At the PBEsol level, the (100) face of SrCuSeF [P4/nmm] (6.0 Å thick film) shows a conduction band minimum below the vacuum level of 2.37 eV.